{"formula": "reaction Ir(MeCp)(cod)* → Ir(cod)* + (MeCp)* on Ir(100)", "case": "cod: 1,5-cyclooctadiene", "xc": "optB88-vdW//rev-vdW-DF2", "remark": "the same calculation in rev-vdW-DF2 missed its lab check; the path may rise further; only an estimate, as no saddle converged", "activation energy from the adsorbed reactant [eV]": 0.19, "Ea,app (from the gas-phase reactant) [eV]": -1.52}
{"formula": "elementary step RhH(CO)4* → Rh(CO)4* + H* on H-covered Rh(111) with 9.9 preadsorbed H atoms per nm²", "case": "surface cell area 1.01 nm²", "xc": "RPBE//rev-vdW-DF2", "remark": "an adsorbed state may be short-lived; it may split as it lands", "activation energy from the adsorbed reactant [eV]": 0.01}
{"formula": "splitting of surface-bound SiH2I2 into adsorbed SiH2I and one iodine adatom on the silicon-terminated (10-12) face of NbSi2 precovered with 6.5 bromine atoms per square nanometer", "case": "surface cell area 1.53 nm²", "xc": "optB88-vdW//rev-vdW-DF2", "remark": "the same calculation in rev-vdW-DF2 missed its lab check on clean surfaces' barriers; the surface itself rearranges; the layer rearranges into a higher form than its reference, and a lower one may exist; the barrier may be too low, as DFT didn't follow the whole path", "activation energy from the adsorbed reactant [eV]": 1.69, "Ea,rev (from separately adsorbed products) [eV]": 1.36, "Ea,app (from the gas-phase reactant) [eV]": 1.09}
{"formula": "the reaction Ni(EtCp)2* → Ni(EtCp)* + (EtCp)* on Ni/Si-terminated NiSi(111) precovered with 1.3 (EtCp) per nm²", "case": "1.54 nm² cell", "xc": "optB88-vdW//rev-vdW-DF2", "remark": "the same calculation in rev-vdW-DF2 missed its lab check on clean surfaces' barriers; DFT didn't follow the whole path", "activation energy from the adsorbed reactant [eV]": 1.35, "Ea,rev (from separately adsorbed products) [eV]": 3.70}
{"formula": "decomposition of AlI3* to AlI2* + I* over Al/Sc-terminated Al3Sc(111) in the presence of preadsorbed atomic bromine (7.7 atoms/nm²)", "case": "surface cell area 1.16 nm²", "xc": "r2SCAN+rVV10//rev-vdW-DF2", "remark": "the same calculation in rev-vdW-DF2 missed its lab check on clean surfaces' barriers", "activation energy from the adsorbed reactant [eV]": 1.75, "Ea,app (from the gas-phase reactant) [eV]": 1.00}
{"formula": "SiH3CH3* → SiH2CH3* + H* on the Ni-terminated (100) surface of δ-Ni2Si (b < a < c setting) with 7.6 CH3/nm² preadsorbed", "case": "surface cell area 1.05 nm²", "xc": "optB88-vdW//rev-vdW-DF2", "remark": "the same calculation in rev-vdW-DF2 missed its lab check on clean surfaces' barriers; the layer rearranges into a higher form than its reference, and a lower one may exist; the search may have missed a lower arrangement of the layer; getting through the layer probably has a higher barrier", "activation energy from the adsorbed reactant [eV]": 0.68, "Ea,app (from the gas-phase reactant) [eV]": 0.35}
{"formula": "reaction Ru(Me-amd)2(CO)2* → Ru(Me-amd)(CO)2* + Me-amd* on Al-terminated RuAl(100) precovered with 1.9 CH3CH(CH2)CH3 per nm²", "case": "1.61 nm² cell, Me-amd: N,N'-dimethylacetamidinate", "xc": "RPBE//rev-vdW-DF2", "remark": "the barrier may be far too high, as the path may not begin at the reactant's lowest pose; DFT didn't follow the whole path; the reactant is unbound in this method, so this means little", "activation energy from the adsorbed reactant [eV]": 0.83}
{"formula": "the reaction ZrHI3* → ZrI3* + H* on Al-terminated D023-ZrAl3(110)", "xc": "rev-vdW-DF2", "remark": "this method missed its lab check", "activation energy from the adsorbed reactant [eV]": 0.52}
{"formula": "Ta–Cl bond cleavage in TaCl* on Al-terminated Al3Ta(110) precovered to 8.6 C per nm²", "case": "surface cell area 1.4 nm²", "xc": "RPBE//rev-vdW-DF2", "remark": "the surface itself rearranges; the layer has a lower arrangement that the search missed; the saddle has no imaginary mode on a rigid slab; may include a further rebuilding of the surface", "activation energy from the adsorbed reactant [eV]": 0.97}
{"formula": "the reaction CH3C(C)NCCHN* → CH3C(C)NC* + HCN* on Al/Co-terminated CoAl(110) precovered with 14.3 Al per nm²", "case": "0.91 nm² cell", "xc": "optB88-vdW//rev-vdW-DF2", "remark": "the same calculation in rev-vdW-DF2 missed its lab check on clean surfaces' barriers; an adsorbed state may be short-lived; the barrier may be too high, as the path starts above the reactants' lowest state; the surface itself rearranges; the barrier may be too low, as DFT didn't follow the whole path", "activation energy from the adsorbed reactant [eV]": 1.85}
{"formula": "reaction Mo(PhEt)2* → Mo(cyclo[C(CHCH3)CHCHCHCHCH])(PhEt)* + H* on Mo(110) precovered with 0.6 PhEt per nm²", "case": "1.75 nm² cell, PhEt: ethylbenzene", "xc": "RPBE//rev-vdW-DF2", "remark": "the reactant is unbound in this method, so this means little", "activation energy from the adsorbed reactant [eV]": 0.48}
{"formula": "SiIOH* → SiOH* + I* on the Mo/Si-terminated (110) surface of tetragonal MoSi2", "xc": "r2SCAN+rVV10//rev-vdW-DF2", "remark": "the same calculation in rev-vdW-DF2 missed its lab check; the saddle has no imaginary mode on a rigid slab; the top lies below the separated reactants or products", "activation energy from the adsorbed reactant [eV]": -0.01}
{"formula": "the reaction SiH2Cl2* → SiHCl2* + H* on Si-terminated NiSi2(111) precovered with 1.7 PF3 per nm²", "case": "1.15 nm² cell", "xc": "rev-vdW-DF2", "remark": "this method missed its lab check on clean surfaces' barriers; an adsorbed state may be short-lived", "activation energy from the adsorbed reactant [eV]": 0.47, "Ea,rev (from separately adsorbed products) [eV]": 1.36}
{"formula": "the reaction HfCp(NH)* → Hf(Cp)* + NH* on Hf/N-terminated HfN(100)", "xc": "optB88-vdW//rev-vdW-DF2", "remark": "the same calculation in rev-vdW-DF2 missed its lab check", "activation energy from the adsorbed reactant [eV]": 2.36}
{"formula": "splitting of COOH* into CO* + OH* on the mixed silicon/titanium-terminated Ti5Si3(0001) surface", "xc": "optB88-vdW//rev-vdW-DF2", "remark": "the same calculation in rev-vdW-DF2 missed its lab check; the program warned about an electronic state", "activation energy from the adsorbed reactant [eV]": 0.10}
{"formula": "elementary step Al(CH3)2Cl* → Al(CH3)Cl* + CH3* over the Al termination of Al3Ti(110) in the presence of preadsorbed iodine (6.4 atoms/nm²)", "case": "surface cell area 1.4 nm²", "xc": "r2SCAN+rVV10//rev-vdW-DF2", "remark": "the same calculation in rev-vdW-DF2 missed its lab check on clean surfaces' barriers; the surface itself rearranges; the layer rearranges into a lower form than its reference; an adsorbed state may be short-lived; the layer has a lower arrangement that the search missed; the barrier may be too high, as the path starts above the reactants' lowest state; counts from the reactant's rearranged layer; the top may be too high, as its layer is in a higher form than the reactant's; DFT didn't follow the whole path", "activation energy from the adsorbed reactant [eV]": 1.88}
{"formula": "the reaction Co(acac)2* → Co(acac)* + acac* on Si-terminated CoSi2(111) precovered with 2.7 N(CH3)2 per nm²", "case": "1.49 nm² cell, acac: acetylacetonate", "xc": "optB88-vdW//rev-vdW-DF2", "remark": "the same calculation in rev-vdW-DF2 missed its lab check on clean surfaces' barriers", "activation energy from the adsorbed reactant [eV]": 0.17, "Ea,app (from the gas-phase reactant) [eV]": -1.72, "ETS(covered) − ETS(clean), both relative to the gas phase [eV]": -0.38}
{"formula": "reaction Ru(acac)3* → Ru(CH3C(O)CHC(CH2)O)(acac)2* + H* on Ru(10-15) precovered with 5.9 CO per nm²", "case": "1.69 nm² cell, acac: acetylacetonate", "xc": "RPBE//rev-vdW-DF2", "remark": "the reactant is unbound in this method, so this means little", "activation energy from the adsorbed reactant [eV]": 0.02}
{"formula": "elementary reaction WO2Cl2* → WOCl2* + O* on Si-terminated WSi2(112) (tetragonal phase) at a preadsorbed Si coverage of 14.5 nm⁻²", "case": "surface cell area 1.24 nm²", "xc": "optB88-vdW//rev-vdW-DF2", "remark": "the same calculation in rev-vdW-DF2 missed its lab check on clean surfaces' barriers; the surface itself rearranges; the saddle has no imaginary mode on a rigid slab; the search may have missed a lower arrangement of the layer; the saddle is mainly another motion than the bond's breaking", "activation energy from the adsorbed reactant [eV]": 1.00}
{"formula": "reaction RhF6* → RhF5* + F* on Si-terminated MnP-type RhSi(011) (axes b < a < c) precovered with 7.6 CH3 per nm²", "case": "surface cell area 1.58 nm²", "xc": "rev-vdW-DF2", "remark": "this method missed its lab check on clean surfaces' barriers; the layer rearranges into a higher form than its reference, and a lower one may exist; the search may have missed a lower arrangement of the layer", "activation energy from the adsorbed reactant [eV]": 0.29, "ETS(covered) − ETS(clean), both relative to the gas phase [eV]": 1.57}
{"formula": "SiHF3(ads) → SiF3(ads) + H(ads) on the Pt(111) surface", "xc": "r2SCAN+rVV10//rev-vdW-DF2", "remark": "the same calculation in rev-vdW-DF2 missed its lab check; the path may rise further; it probably has a faster way to split; only an estimate, as no saddle converged", "activation energy from the adsorbed reactant [eV]": 0.28, "Ea,app (from the gas-phase reactant) [eV]": -0.06}
{"formula": "the reaction CNH* → CN* + H* on Al-terminated NiAl(100)", "xc": "rev-vdW-DF2", "remark": "this method missed its lab check", "activation energy from the adsorbed reactant [eV]": 1.64}
{"formula": "reaction Ti(N(CH3)2)2Cl2* → Ti(CH3NCH2)(N(CH3)2)Cl2* + H* on Al-terminated γ-TiAl(110) precovered with 17.5 Al per nm²", "case": "surface cell area 1.37 nm²", "xc": "RPBE//rev-vdW-DF2", "remark": "the barrier may be too high, as the path starts above the reactants' lowest state; the barrier may be too low, as DFT didn't follow the whole path; the reactant is unbound in this method, so this means little", "activation energy from the adsorbed reactant [eV]": 0.82}
{"formula": "reaction Cu(CF3C(O)CC(CF3)O)(vtms)* → Cu(vtms)* + CF3C(O)CC(CF3)O* on Al/Cu-terminated θ-CuAl2(101)", "case": "vtms: vinyltrimethylsilane, SiC5H12", "xc": "r2SCAN+rVV10//rev-vdW-DF2", "remark": "the same calculation in rev-vdW-DF2 missed its lab check; a bond is so stretched that an adsorbate may be little more than its pieces; the saddle has no imaginary mode on a rigid slab; the top lies below the separated reactants or products", "activation energy from the adsorbed reactant [eV]": -0.01}
{"formula": "scission of surface-bound Zn(C2H5)2 into surface-bound Zn(C2H5) and C2H5 on W(110)", "xc": "r2SCAN+rVV10//rev-vdW-DF2", "remark": "the same calculation in rev-vdW-DF2 missed its lab check; it probably has a faster way to split", "activation energy from the adsorbed reactant [eV]": 0.07, "Ea,app (from the gas-phase reactant) [eV]": -2.16}
{"formula": "splitting of surface-bound Si2Cl6 into adsorbed SiCl2SiCl3 and one chlorine adatom on the silicon-terminated (110) face of Mo3Si precovered with 14.8 fluorine atoms per square nanometer", "case": "surface cell area 1.35 nm²", "xc": "rev-vdW-DF2", "remark": "this method missed its lab check on clean surfaces' barriers; the surface itself rearranges; the layer rearranges into a lower form than its reference; the layer has a lower arrangement that the search missed; counts from the reactant's rearranged layer; the top may be too high, as its layer is in a higher form than the reactant's; may include a further rebuilding of the surface; a lower path may have been missed", "activation energy from the adsorbed reactant [eV]": 2.43}
{"formula": "reaction Zr(N(CH3)2)3(Cp)* → Zr(cyclo[CCHCHCHCH])(N(CH3)2)3* + H* on Si-terminated ZrSi2(021) (axes c < a < b)", "xc": "r2SCAN+rVV10//rev-vdW-DF2", "remark": "the same calculation in rev-vdW-DF2 missed its lab check", "activation energy from the adsorbed reactant [eV]": 0.52, "Ea,app (from the gas-phase reactant) [eV]": -0.99}
{"formula": "reaction dmap* → CH3N(CH3)CH2C(CH3)O* + H* on Al-terminated Ni2Al3(10-11)", "case": "dmap: 1-dimethylamino-2-propoxide", "xc": "optB88-vdW//rev-vdW-DF2", "remark": "the same calculation in rev-vdW-DF2 missed its lab check; the barrier may be too low, as DFT didn't follow the whole path", "activation energy from the adsorbed reactant [eV]": 1.59}
{"formula": "the reaction Ti(CH3)2Cp2* → Ti(cyclo[CCHCHCHCH])(CH3)2(Cp)* + H* on Si-terminated C54-TiSi2(111) precovered with 8.8 Cl per nm²", "case": "1.82 nm² cell", "xc": "rev-vdW-DF2", "remark": "this method missed its lab check on clean surfaces' barriers; the surface itself rearranges; the layer rearranges into a lower form than its reference; the barrier may be far too high, as the path may not begin at the reactant's lowest pose; counts from the reactant's rearranged layer; the top may be too high, as its layer is in a higher form than the reactant's; may include a further rebuilding of the surface", "activation energy from the adsorbed reactant [eV]": 2.81}
{"formula": "reaction SiH3CH3* → CH3* + SiH3* on Si-terminated IrSi(011) (axes b < a < c) precovered with 7.6 Si per nm²", "case": "surface cell area 1.57 nm²", "xc": "optB88-vdW//rev-vdW-DF2", "remark": "the same calculation in rev-vdW-DF2 missed its lab check on clean surfaces' barriers; the surface itself rearranges", "activation energy from the adsorbed reactant [eV]": 1.60, "Ea,rev (from separately adsorbed products) [eV]": 2.45, "Ea,app (from the gas-phase reactant) [eV]": 1.15}
{"formula": "elementary step *C2H6 → *C2H5 + *H over Sc/Si-terminated ScSi(010) (lattice parameters ordered c < a < b)", "xc": "rev-vdW-DF2", "remark": "this method missed its lab check", "activation energy from the adsorbed reactant [eV]": 1.11, "Ea,app (from the gas-phase reactant) [eV]": 0.75}